First-principles data

We ran HSE06 on a random mixed crystal of Y2Mo1.5Ti0.5O7 (Fd-3m) (remark: The cell didn't keep the structure that is given, since the atoms of one kind of site moved 0.10 Å together, so its values are those of a distorted form) and found that its calculated band-gap energy is 1.23 eV.

When B6Co21Ge2 (1 1 1) (Fm-3m) (terminated by 3 Co, with 3 Co and 3 B beneath) is calculated with r2SCAN, the isotropic surface stress f (tensile positive) is 1.5 N/m.

We ran HSE06 on Al2As2Cs2O7 (1 1 0) (Imm2) (terminated by a half-occupied layer of CsO2, with As beneath, from the bulk band edges) and found that its valence band maximum below the vacuum level is 6.19 eV.

We ran r2SCAN on the (121) surface of NiZn4 (I4/m) (ending in NiZn4 over NiZn4) and found that its outward displacement of the outermost Zn atoms relative to the slab centre is 0.15 Å and its outward displacement of the outermost Ni atoms relative to the slab centre is -0.16 Å.

We ran DD-RSH-CAM on Se vacancy in NaDySe2 (R-3m) (remark: further charges may be stable; 4f levels left out) and found that its transition level ε(+2/+1) measured from the VBM is 2.04 eV, its transition level ε(+2/+1) measured down from the CBM is 1.06 eV, its transition level ε(+1/0) measured from the VBM is 2.71 eV and its transition level ε(+1/0) measured down from the CBM is 0.39 eV.

When a random alloy of RuSi0.375Ge0.625 (P213) is calculated with r2SCAN, the V/N is 13.8 A^3/atom.

When a neutral P vacancy in Sr2CaP4 (Fdd2) (site 16b at 0.08 0.5 0.49, P-rich) is calculated with r2SCAN+rVV10, the formation enthalpy is 1.80 eV.

When B4RhY (0 1 0) (Pbam) (terminated by 2 B, with Y beneath) is calculated with r2SCAN, the isotropic surface stress f (tensile positive) is 0.1 N/m.

We ran r2SCAN+rVV10 on CaCuSrZn (R3m) and found that its V/N is 29.7 A^3/atom.

When the chromium interstitial (Cr_i) in tellurantimony (Sb2Te3) is calculated with HSE06 (remark: further charges may be stable), the free-to-bound emission linewidth at 300 K (electron capture in charge state +2) is 0.16 eV.

When Al4BaSe7 (0 1 1) (Pc) (Al-terminated, with Al and Se beneath and, on the other side, BaSe-terminated, with Al beneath) is calculated with r2SCAN+rVV10, the mean surface energy γ is 0.67 J/m^2 and the azimuthally averaged mean surface stress (tensile > 0) is 0.2 N/m.

When N on S's site in Ag2ZnSiS4 (Pmn21) (site 2a at 0 0.65 0.32) is calculated with r2SCAN with HSE06 band edges, the transition level ε(0/-1) measured from the VBM is 0.78 eV and the transition level ε(0/-1) measured down from the CBM is 1.76 eV.

When Mn migration by the interstitial mechanism in BAs (zinc-blende, charge +1, unpaired electrons: 4) is calculated with RPA+ on HSE06's orbitals (remark: this method missed its lab check), the barrier to long-range migration in 3D is 1.56 eV.

We ran HSE06 on the (100) surface of Sr2YInS5 (Cmc21) (ending in half a plane of Sr2YInS5 over Sr2YInS5, from the bulk band edges) and found that its valence band maximum below the vacuum level is 5.71 eV.

We ran HSE06 on the (110) surface of ZnMn2F6 (P42/mnm) (ending in 3 F over Zn2Mn4F6, from the bulk band edges) and found that its E_vac − E_CBM is 3.32 eV.

When a complex of a magnesium-for-indium substitution and a fluorine-for-oxygen substitution (MgIn–FO) in c-In2O3 is calculated with HSE06 (remark: the host may rearrange around Mg_In(+1)), the association energy for Fermi level at the host's own trapped hole's level (energy released on pairing) is 0.04 eV.

We ran r2SCAN on AlCo2Ho6 (1 0 0) (Immm) (Ho-terminated, with Ho and Ho2Co2Al beneath) and found that its surface energy per unit area is 1.23 J/m^2.

When Mg on Na's site in Na3BP2 (P21/c) (site 4e at 0.26 0.71 0.18, in the growth that favours it most) is calculated with r2SCAN with HSE06 band edges (remark: further charges may be stable), the defect formation energy E^f for a mid-gap Fermi level is 0.99 eV.

We ran r2SCAN+U on a random alloy of ZnVFeO4 (Fd-3m) and found that its formation energy is -2.02 eV atom⁻¹.

We ran r2SCAN+rVV10 with HSE06 band edges on interstitial O in Bi2O2Se (C2/c) and found that its E_ZPL (hole capture, initial charge +1) is 0.87 eV and its relaxation energy for hole capture in charge state +1 is 0.82 eV.

We ran HSE06 on AlK2NaP2 (0 1 0) (Ibam) (K-terminated, with P beneath, from the bulk band edges) and found that its valence band maximum below the vacuum level is 2.20 eV.

We ran r2SCAN with HSE06 band edges on N on O's site in BaMoO3(SeO3) (P21/c) (site 4e at 0.06 0.02 0.23, in the growth that favours it most) (remark: further charges may be stable) and found that its defect formation energy E^f for a mid-gap Fermi level is 4.14 eV.

When a tin-for-indium substitution (SnIn) in Ba2GaInO5 (Imma) is calculated with r2SCAN with HSE06 band edges, the transition level ε(+1/0) measured down from the CBM is 0.02 eV.

When BNbTa (0 1 0) (Cmcm) (Ta-terminated, with Ta beneath and, on the other side, Nb-terminated, with B beneath) is calculated with r2SCAN, the mean surface energy γ is 3.27 J/m^2 and the azimuthally averaged mean surface stress (tensile > 0) is 3.2 N/m.